HSE12s gives substitutional barium on the lanthanum site (8-fold site) in La₄IrO₇ (space group No. 12) (site fraction 1/12) (remark: doubtful: the k-points may have missed a band edge, or a crossing of bands) a density of states within about 0.4 eV of the Fermi level of 0.082 states/eV per atom.

LDA predicts that Zr₆FeAs₂ (space group No. 157) has a density of states within about 0.4 eV of the Fermi level of 0.927 states/eV per atom.

r2SCAN+D4 predicts that an atomically thin sheet of gray arsenic (N = 3 layers) has a cleavage energy of 0.42 J/m².

BEEF-vdW predicts that V₅Te₄ (space group No. 87) (remark: doubtful: it includes the strain energy of another functional's geometry) has a formation energy of -0.17 eV per atom.

PBEsol gives Sc₃BiS₆ (space group No. 11) a hole mass (harmonic mean over directions) of 0.705 m_e, a shear modulus (Hill average) of 37.69 GPa, a Young's modulus (Hill average) of 97.67 GPa, a Poisson's ratio (Hill average) of 0.296 and a longitudinal speed of sound in a polycrystal of 5.433 km/s.

LDA+U gives ZnGa₂S₂Se₂ (space group No. 1) an electron effective mass of 0.16 electron masses.

AM05 predicts that CaRuFeSi₂ (space group No. 119) has a density of states within about 0.4 eV of the Fermi level of 0.758 states/eV per atom.

MACE-MPA-0 (machine-learned potential) predicts that a neutral Si vacancy (site 2 of 5) in Ge4Si5C3 (space group P3m1) (48-atom cell, from the pure elements) has a formation energy of 2.78 eV.

PBEsol predicts that the RbNaMgO₂(0 0 1) surface (space group No. 15) (film 4.6 angstroms in thickness) has a theoretical band gap of 1.47 eV.

r2SCAN+D3(BJ) gives Cd₄Se₃Te (space group No. 6) a theoretical widest gap near the Fermi level of 0.861 eV and a theoretical gap between filled and empty levels of 0.861 eV.

Measurements on undoped CaF2 (fluorite, Fm-3m) find a band gap of 12.0 eV. SOGGA11-X gives substitutional barium on the calcium site in CaF₂ (calcium fluoride) (space group No. 62) (site fraction 1/8) a theoretical widest gap near the Fermi level of 11.74 eV and a theoretical gap between filled and empty levels of 11.74 eV.

HSE06 predicts that a neutral Ag-on-Sn antisite (site 1 of 3) in Sr2Ag3AlSn4 (space group P-4m2) (30-atom cell, from the pure elements) (remark: doubtful: it includes the strain energy of another functional's geometry) has a formation energy of 0.37 eV.